[harmonic transition-state theory on r2SCAN+rVV10//rev-vdW-DF2] reaction Al(CH3)3* → Al(CH3)2* + CH3* on Al/Ni-terminated NiAl(110) precovered with 2.4 acac per nm², 1.64 nm² cell, acac: acetylacetonate (remark: the same calculation in rev-vdW-DF2 missed its lab check on clean surfaces' barriers; may be too fast, as any rise to the separated fragments isn't counted): log10 of the forward rate constant in s⁻¹ at 200 °C = 11.3, log10 of the forward rate constant in s⁻¹ at 300 °C = 11.6, log10 of the forward rate constant in s⁻¹ at 400 °C = 11.8, log10 of the reactive sticking probability at 300 °C, assuming no blocking by the layer = -1.5